DFT results

DFT (r2SCAN) run on CGa₂Ta₄ [Pbam] finished: formation energy = -0.38 eV per atom
the study of a defect in HSE06 (with r²SCAN's lattice and size correction) run on ordered AlSb₀.₅P₀.₅ [I4̄2d], interstitial Ni (Niᵢ) finished: defect's donor level by HSE06, below the conduction-band bottom = 1.11 eV, defect's deepest level by HSE06, from the nearer band edge = 0.72 eV
DFT (r2SCAN) run on NbGeSb [P4/nmm] finished: resistivity at 300 K of a square wire 8 nm wide in r2SCAN = 86.5 μΩ cm
DFT (r2SCAN) run on Au₃PbPd₆ [P2₁/m] finished: computed band gap = 0.00 eV
r²SCAN+rVV10 run on ZrTaC2 [R-3m] finished: formation energy = -0.93 eV per atom
DFT (r2SCAN) run on kanonaite (AlMnO₅Si) finished: formation energy = -2.83 eV per atom
HSE06+D3 run on Ag₂HgSe₃SnTe [Cm] finished: computed least direct gap = 0.36 eV, computed band gap with spin-orbit coupling = 0.29 eV, density = 6.65 g/cm³, energy above competing phases = 45 meV/atom
hybrid DFT (HSE06) run on AlBi₂FeO₆ [Pc] finished: computed least direct gap = 3.36 eV
r²SCAN+rVV10 run on Ag₈Au [I4/mmm] finished: elongation of the equilibrium shape = 1, flatness of the equilibrium shape = 1, share of the equilibrium shape on its main form of face = 50 %, mean surface energy of the equilibrium shape = 1.259 J/m², formation energy of a 5 nm particle = 0.139 eV per atom, sphericity of the equilibrium shape = 0.95
the equilibrium of acceptors and holes (r²SCAN, with HSE06's dopant levels and band edges) run on ordered Mg₀.₅Hg₀.₅O [R3̄m], put: acceptor, on: anion, density: 19, kelvin: 700, level: hse06 finished: log10 of the free holes per cm³ at 700 K = 8.2, Fermi level at 700 K, above the valence-band top = 1.77 eV
DFT (r2SCAN) run on MgP2 [Pna21] finished: electronic permittivity by r2SCAN = 6.79
r²SCAN+rVV10 run on Ag₄Se₅Sn [P1̄] finished: bulk modulus = 28 GPa
DFT (LDA) run on Ga3AlN4 [Pm], (010) surface finished: surface energy = 2.27 J/m²
r²SCAN+rVV10 run on Ag₂HgSSe₃Si [Cm], neutral missing S atom (v_S) finished: change of the net moment by a vacancy = 0.00 μB
DFT (r2SCAN) run on Al₄Pr₃Si₆(101̄5) surface [P3̄m1] finished: surface energy = 0.91 J/m²
DFT (r2SCAN) run on BaNiZn2 [Cmcm], (041) surface, no spin finished: surface energy = 0.76 J/m²